[PBE] rhombohedral ScIn₂GaO₆ (R3, No. 146), Ga-site Pb (Pb_Ga), 1 of 4 replaced (remark: doubtful): net spin magnetic moment per cell = 0.926 μ_B
[PBEsol] monoclinic InAl₂N₃ (Cm, No. 8), neutral vacant In site (Va_In) (site 2 of 2), supercell of 36 atoms: calculated largest Eg near the Fermi energy = 1.098 eV, calculated energy of the lowest unoccupied state relative to the highest occupied state = 0.094 eV